Computed values

Calculations on ordered AlSe0.5S0.5 (P-3m1, #164) with MACE-MPA-0 (machine-learned potential) (remark: doubtful: it includes the strain energy of another functional's geometry) yield a formation energy of -0.8 eV atom⁻¹.